the aqueous cleavage of the Ge-Ge bond of GeH(GeH3)F-GeH3 (a cluster model of germanium) by F⁻, 3 further explicit waters, etchant at 1 mol/L, associative path by PBE0-D3(BJ)/SMD//B3LYP-D4 (remark: this method missed its lab check) => Gibbs energy change ΔG for forming the prereaction complex from the separated reactants at 25 °C 37.6 kJ/mol, relative free energy ΔG of the adduct IM1 at 25 °C (separated reactants taken as zero) 26.5 kJ/mol, ΔG(TS3, H transfer) vs. separated reactants at 25 °C 129.6 kJ/mol, Gibbs free energy of the product complex relative to the separated reactants at 25 °C 31.8 kJ/mol
aqueous Si–N bond cleavage by HF and H3O⁺ at a Si(OH)-NH corner site of the Si4(NH)6 cage model of silicon nitride (other corners H-terminated), 3 further explicit waters, etchant at 1 mol/L, its parts already together, direct path with no adduct by PBE0-D3(BJ)/SMD//B3LYP-D4 (remark: this method missed its lab check) => Gibbs energy change ΔG for forming the prereaction complex from the separated reactants at 25 °C -36.6 kJ/mol, Gibbs free energy of the transition state (Si–F formation, Si–N cleavage) relative to the separated reactants at 25 °C -13.7 kJ/mol, Gibbs free energy of the product complex relative to the separated reactants at 25 °C -152.1 kJ/mol
Ga(OH)2(H2O)-OZn(OH)(H2O)2 + HCl reaction in water (Ga-O cleavage, cluster model of In, Ga, Zn or Sn oxide, e.g. IGZO, ITO), 3 further explicit waters, etchant at 1 mol/L, its parts already together, a path on which the metal first binds the new group by ωB97M-V/SMD//B3LYP-D4 (remark: this method missed its lab check; includes the metal's uptake of water; the metal may hold too few waters; forms with a further bridge, which can be much lower, were left out) => Gibbs energy change ΔG for forming the prereaction complex from the separated reactants at 25 °C -62.0 kJ/mol, ΔG‡(TS1) vs. separated reactants (Ga–Cl formation, 25 °C) -39.1 kJ/mol, ΔG(separated reactants → intermediate) at 25 °C, with the bond still intact and a new ligand other than water on the metal -51.1 kJ/mol, ΔG(isolated reactants → transition state 2) for cleavage of the Ga–O bond at 25 °C -24.3 kJ/mol, Gibbs free energy of the product complex relative to the separated reactants at 25 °C -26.6 kJ/mol
the aqueous cleavage of the Si-O bond of SiF-O at a corner of the cage Si4O6, whose other corners bear H (a cluster model of SiO2) by H3PO4, 3 further explicit waters, etchant at 1 mol/L, associative path by LC-ωPBE-D3(BJ)/SMD//B3LYP-D4 (remark: this method missed its lab check) => Gibbs energy change ΔG for forming the prereaction complex from the separated reactants at 25 °C 29.5 kJ/mol, ΔG‡(TS1) vs. separated reactants (Si–O formation, 25 °C) 36.7 kJ/mol, relative free energy ΔG of the adduct IM1 at 25 °C (separated reactants taken as zero) 21.4 kJ/mol, G_rel(TS2) at 25 °C (Si–O bond making, isolated reactants = 0) 30.0 kJ/mol, G(INT2, adduct) − G(separated reactants) at 25 °C 6.3 kJ/mol, free energy of adduct intermediate IM3 with respect to the isolated reactants at 25 °C 15.2 kJ/mol
the aqueous cleavage of the Ga-P bond of Ga(OH)2(H2O)-PH2 (a cluster model of GaP) by HF, 3 further explicit waters, etchant at 1 mol/L, a path on which the metal first binds the new group by PBE0-D3(BJ)/SMD//B3LYP-D4 (remark: this method missed its lab check; includes the metal's uptake of water; the metal may hold too few waters) => Gibbs energy change ΔG for forming the prereaction complex from the separated reactants at 25 °C -20.3 kJ/mol, Gibbs energy of the first transition state relative to the separated reactants (Ga-F forms, Ga-O breaks and 3 H transfers, 25 °C) 21.5 kJ/mol, ΔG of the first intermediate (bond unbroken, new non-aqua ligand on the metal) vs. separated reactants at 25 °C -37.4 kJ/mol, ΔG‡(TS2, H transfer) measured from the separated reactants at 25 °C 26.5 kJ/mol, ΔG of the second intermediate vs. separated reactants (bond intact, new ligand other than H2O on the metal, 25 °C) -9.5 kJ/mol, Gibbs free energy of the product complex relative to the separated reactants at 25 °C -27.2 kJ/mol
Si–N bond cleavage in SiH3–NHSiH3 (cluster model of H-rich nitride or polysilazane) by H3PO4 in aqueous solution, 3 further explicit waters, etchant at 1 mol/L, direct path with no adduct by r²SCAN-D4/SMD//B3LYP-D4 (remark: this method missed its lab check) => Gibbs energy change ΔG for forming the prereaction complex from the separated reactants at 25 °C 24.6 kJ/mol, Gibbs free energy of the transition state (Si–O formation, Si–N cleavage) relative to the separated reactants at 25 °C 50.6 kJ/mol, Gibbs free energy of the product complex relative to the separated reactants at 25 °C -31.2 kJ/mol
the aqueous cleavage of the Hf-N bond of Hf(OH)3-NHHf(OH)3 (a cluster model of the oxidised surface of a nitride of Hf) by H2O2 (keeping its O-O bond), 3 further explicit waters, etchant at 1 mol/L, a path on which the metal first binds the new group by ωB97M-V/C-PCM//B3LYP-D4 (remark: this method missed its lab check; includes the metal's uptake of water; the metal may hold too few waters; forms with a further bridge, which can be much lower, were left out) => Gibbs energy change ΔG for forming the prereaction complex from the separated reactants at 25 °C -189.0 kJ/mol, first transition-state free energy with respect to infinitely separated reactants (hafnium–oxygen bond formation and hydrogen transfer, 25 °C) -110.7 kJ/mol, ΔG of the first intermediate (bond unbroken, new non-aqua ligand on the metal) vs. separated reactants at 25 °C -195.2 kJ/mol, ΔG of the second intermediate vs. separated reactants (bond intact, new ligand other than H2O on the metal, 25 °C) -182.5 kJ/mol, Gibbs free energy of the product complex relative to the separated reactants at 25 °C -281.1 kJ/mol
cleavage of the Al–O bond of the aluminum silicate cluster model Al(OH)2(H2O)-OSi(OH)3 by HF2⁻ in water, 3 further explicit waters, etchant at 1 mol/L, a path on which the metal first binds the new group by LC-ωPBE-D3(BJ)/SMD//B3LYP-D4 (remark: this method missed its lab check; includes the metal's uptake of water; the metal may hold too few waters; forms with a further bridge, which can be much lower, were left out) => Gibbs energy change ΔG for forming the prereaction complex from the separated reactants at 25 °C -9.7 kJ/mol, first transition-state free energy with respect to infinitely separated reactants (aluminum–fluorine bond formation and hydrogen transfer, 25 °C) 10.4 kJ/mol, ΔG of the first intermediate (bond unbroken, new non-aqua ligand on the metal) vs. separated reactants at 25 °C -45.4 kJ/mol, G_rel(TS2) at 25 °C (Al–F bond making, isolated reactants = 0) -19.2 kJ/mol, ΔG of the second intermediate vs. separated reactants (bond intact, new ligand other than H2O on the metal, 25 °C) -75.6 kJ/mol, Gibbs free energy of TS3 (3 H transfers) relative to the separated reactants at 25 °C -21.0 kJ/mol
breaking of the Ti-O bond by HF(aq) in titanium silicate modeled as the cluster Ti(OH)3-OSi(OH)3, 3 further explicit waters, etchant at 1 mol/L, a path on which the metal first binds the new group by ωB97M-V/SMD//B3LYP-D4 (remark: this method missed its lab check; includes the metal's uptake of water; the metal may hold too few waters; forms with a further bridge, which can be much lower, were left out) => Gibbs energy change ΔG for forming the prereaction complex from the separated reactants at 25 °C 13.6 kJ/mol, first transition-state free energy with respect to infinitely separated reactants (titanium–fluorine bond formation and hydrogen transfer, 25 °C) 17.3 kJ/mol, ΔG of the first intermediate (bond unbroken, new non-aqua ligand on the metal) vs. separated reactants at 25 °C -31.6 kJ/mol, ΔG‡(TS2, H transfer) measured from the separated reactants at 25 °C 3.5 kJ/mol, ΔG of the second intermediate vs. separated reactants (bond intact, new ligand other than H2O on the metal, 25 °C) -1.2 kJ/mol, Gibbs energy ΔG of the Ti–O bond-breaking transition state TS3 at 25 °C referenced to infinitely separated reactants 4.2 kJ/mol
breaking of the Ge-O bond in a cluster model of GeO2, Ge(OH)2F-OGe(OH)3, on reaction with OH⁻ in the aqueous phase, 3 further explicit waters, etchant at 1 mol/L, associative path by ωB97M-V/SMD//B3LYP-D4 (remark: this method missed its lab check) => Gibbs energy change ΔG for forming the prereaction complex from the separated reactants at 25 °C -31.7 kJ/mol, first transition-state free energy with respect to infinitely separated reactants (germanium–oxygen bond formation and hydrogen transfer, 25 °C) -16.7 kJ/mol, Gibbs energy of the addition intermediate at 25 °C measured from the isolated reactants -70.5 kJ/mol, ΔG(isolated reactants → transition state 2) for cleavage of the Ge–O bond at 25 °C -12.8 kJ/mol, Gibbs free energy of the product complex relative to the separated reactants at 25 °C -65.6 kJ/mol
aqueous cleavage of the Si-O bond of SiF3-OSi(CH3)3 (a cluster model of a silylated oxide or low-k film) by HF with H3O⁺, 3 further explicit waters, etchant at 1 mol/L, its parts already together, associative path by PBE0-D3(BJ)/SMD//B3LYP-D4 (remark: this method missed its lab check) => Gibbs energy change ΔG for forming the prereaction complex from the separated reactants at 25 °C 36.1 kJ/mol, first transition-state free energy with respect to infinitely separated reactants (silicon–fluorine bond formation and hydrogen transfer, 25 °C) 59.9 kJ/mol, relative free energy ΔG of the adduct IM1 at 25 °C (separated reactants taken as zero) 39.8 kJ/mol, ΔG‡(TS2, H transfer) measured from the separated reactants at 25 °C 40.0 kJ/mol, G(INT2, adduct) − G(separated reactants) at 25 °C 31.5 kJ/mol, G_rel of the 3rd TS (Si-O bond-forming step, T = 25 °C, zero at separated reactants) 42.1 kJ/mol
water attack facilitated by NH3(aq) on the SiN_x model cluster Si(NHSiH3)2(OH)-NHSiH3 with rupture of the Si–N bond, 3 further explicit waters, etchant at 1 mol/L, associative path by ωB97M-V/SMD//B3LYP-D4 (remark: this method missed its lab check) => Gibbs energy change ΔG for forming the prereaction complex from the separated reactants at 25 °C 22.4 kJ/mol, ΔG‡(TS1) vs. separated reactants (Si–O formation, 25 °C) 59.2 kJ/mol, relative free energy ΔG of the adduct IM1 at 25 °C (separated reactants taken as zero) 58.6 kJ/mol, ΔG‡(TS2, H transfer) measured from the separated reactants at 25 °C 63.0 kJ/mol, G(INT2, adduct) − G(separated reactants) at 25 °C 61.8 kJ/mol, ΔG(TS3, H transfer) vs. separated reactants at 25 °C 70.5 kJ/mol
the aqueous cleavage of the Si-O bond of Si(OH)2F-OSi(OH)3 (a cluster model of SiO2) by water (helped by HF), 3 further explicit waters, etchant at 1 mol/L, associative path by ωB97M-V/SMD//B3LYP-D4 (remark: this method missed its lab check) => Gibbs energy change ΔG for forming the prereaction complex from the separated reactants at 25 °C 17.0 kJ/mol, Gibbs energy of the addition intermediate at 25 °C measured from the isolated reactants 43.2 kJ/mol, relative Gibbs energy of TS2 at 25 °C (Si-O cleavage and 3 H transfers, separated reactants set to zero) 78.7 kJ/mol, Gibbs free energy of the product complex relative to the separated reactants at 25 °C 29.0 kJ/mol
the aqueous cleavage of the Si-H bond of Si(BH3⁻)(SiH3)(OH)-H (a cluster model of silicon with boron) by OH⁻, 3 further explicit waters, etchant at 1 mol/L, associative path by DLPNO-CCSD(T)/CBS//B3LYP-D4 plus ωB97M-V/SMD solvation (remark: this method missed its lab check; continuum solvation is poor at so high a charge) => Gibbs energy change ΔG for forming the prereaction complex from the separated reactants at 25 °C 20.3 kJ/mol, ΔG‡(TS1) vs. separated reactants (Si–O formation, 25 °C) 74.8 kJ/mol, relative free energy ΔG of the adduct IM1 at 25 °C (separated reactants taken as zero) 70.6 kJ/mol, ΔG(isolated reactants → transition state 2) for cleavage of the Si–H bond at 25 °C 85.5 kJ/mol, ΔG of the second intermediate vs. separated reactants (bond broken, new group bound to the center, 25 °C) 41.1 kJ/mol, ΔG(TS3, H transfer) vs. separated reactants at 25 °C 47.6 kJ/mol
the aqueous cleavage of the Si-H bond of Si(OH)3-H by HF2⁻, 3 further explicit waters, etchant at 1 mol/L, associative path by LC-ωPBE-D3(BJ)/SMD//B3LYP-D4 (remark: this method missed its lab check) => Gibbs energy change ΔG for forming the prereaction complex from the separated reactants at 25 °C 9.8 kJ/mol, first transition-state free energy with respect to infinitely separated reactants (silicon–fluorine bond formation and hydrogen transfer, 25 °C) 49.2 kJ/mol, Gibbs energy of the addition intermediate at 25 °C measured from the isolated reactants 29.5 kJ/mol, ΔG(separated reactants → TS2) for Si–H bond cleavage with transfer of H at 25 °C 63.9 kJ/mol, Gibbs free energy of the product complex relative to the separated reactants at 25 °C -80.0 kJ/mol
Si–N bond cleavage in Si(NH2)3-NHSi(CH3)3 (a cluster model of SiCN) by H3PO4 in aqueous solution, 3 further explicit waters, etchant at 1 mol/L, associative path by ωB97M-V/SMD//B3LYP-D4 (remark: this method missed its lab check) => Gibbs energy change ΔG for forming the prereaction complex from the separated reactants at 25 °C -21.2 kJ/mol, ΔG‡(TS1) vs. separated reactants (Si–O formation, 25 °C) 1.2 kJ/mol, relative free energy ΔG of the adduct IM1 at 25 °C (separated reactants taken as zero) -7.2 kJ/mol, G(INT2, adduct) − G(separated reactants) at 25 °C -44.3 kJ/mol, free energy of adduct intermediate IM3 with respect to the isolated reactants at 25 °C -56.6 kJ/mol, Gibbs free energy of the fourth transition state (H transfer) relative to the separated reactants at 25 °C -50.6 kJ/mol